Simulation summary

Zn at the Σ9 (221)[1-10] symmetric tilt grain boundary in fcc Rh, substitutional at Rh site, 1.15 solute atoms/nm² / PBEsol + Landauer transport (remark: the same calculation in r2SCAN missed its lab check on pure metals' clean boundaries; may not be converged) / segregation-induced change in GB specific resistance: 0.044 fΩ m² / specific resistance: 0.451 fΩ m² / electron reflection coefficient R (mean): 50.3 % / Landauer conductance per unit cross-sectional area: 1.115 ×10¹⁵ S/m²
tetragonal (P42/nmc) ZrO2 with N on 3.12% of the anion sites and compensating vacancies on 1.56% of the O sites, clamped to the polar phase's (111) plane at 0% biaxial strain, in its own lowest orientation, Zr32O61N2 cell / HSE06 on r2SCAN+rVV10 geometries (remark: the same calculation in r2SCAN+rVV10 missed its lab check) / relative energy with respect to the ferroelectric Pca2_1 film: 18.2 meV per formula unit
reconstructed amorphous Al$_{2}$O$_{3}$ with F, one impact of a neutral 25 eV Ar atom, target at 0 K, bombarded at normal incidence, line of incidence 0.41 Å from Al (1.6 Å below the surface) and 1.94 Å from O (0.8 Å below), depth zero at the highest host atom, negative on the vacuum side / r2SCAN molecular dynamics (remark: one trajectory, not a mean; a learned potential made the glass) / kinetic energy (KE) of the substrate atoms at a simulation time of 240.5 fs: 7.23 eV
amorphous indium zinc oxide with an atomic In:Zn ratio of 1:3, In atom (bonded to 5 O; 3.53 Å from the defect) at interstitial H (charge -1; as H on metal; nearest metals Zn at 1.6 Å, Zn at 1.7 Å, Zn at 2.7 Å, In at 2.9 Å and Zn at 3.2 Å) / LAK on r2SCAN geometries (remark: such values missed their lab check, which had only other elements; a learned potential made the glass; usually not the lowest form at this charge; includes a lasting rearrangement of the glass) / C_Q(¹¹⁵In): -115 MHz
ZrSiO$_{4}$ [I4$_{1}$/amd], P–vacancy complex (P$_\text{Si}$–V$_\text{O}$), charge +1, atom: P with 3 O at 1.60 Å, part of the defect / HSE06 ΔSCF on r2SCAN geometries (remark: such values missed their lab check, which had only other elements) / P 2p core-level binding energy shift relative to substitutional P on the Si site in charge state +1: -1.85 eV
amorphous gallium zinc oxide with an atomic Ga:Zn ratio of 1:2, O atom (of a hydroxyl; neighbours Zn at 1.97 Å (which has 4 O), Zn at 2.01 Å (5 O), Zn at 2.05 Å (4 O); H at 0.980 Å; 0.98 Å from the defect) at interstitial H (charge +1; as a hydroxyl; nearest metals Zn at 2.3 Å, Zn at 2.4 Å, Ga at 2.5 Å, Zn at 2.5 Å and Zn at 2.6 Å), broadening of 1 eV, energy axis shifted so the ZnO peak matches experiment / LAK with a full core hole on r2SCAN geometries (remark: such values missed their lab check; a learned potential made the glass) / O K-edge XANES onset energy at σ = 0.25 Mb: 534.29 eV / center of gravity of the O K-edge absorption from 528 to 548 eV: 539.50 eV / O K-edge XANES peak energy (peak 1 of 2): 536.8 eV / position of the 2nd of 2 oxygen K-edge absorption peaks: 544.0 eV
amorphous indium zinc oxide with an atomic In:Zn ratio of 1:2, Zn atom (bonded to 4 O; 3.88 Å from the defect) at an O vacancy (charge 0; the missing O was bonded to 4 Zn; nearest metals Zn at 1.4 Å, Zn at 1.6 Å, Zn at 1.7 Å, Zn at 2.3 Å and Zn at 3.1 Å) / LAK on r2SCAN geometries (remark: such values missed their lab check; a learned potential made the glass) / QCC C_Q for Zn-67: 34.5 MHz
clean (-111)-oriented monoclinic ZrO$_{2}$ surface, C atom (in C12H10Co2O6; bonded to O and Co; one of 5 alike) of reacted dicobalt hexacarbonyl tert-butylacetylene (rearranged), surface coverage 0.75 nm⁻² / r2SCAN ΔSCF on r2SCAN+rVV10 geometries (remark: its lab check passed, but had no case like this; other products may be lower; less sure, as electrons probably drifted into a level that the hole pulls down) / C 1s BE (vs. E$_{vac}$ of the adsorbate-free surface, one-point calibration to experiment): 292.94 eV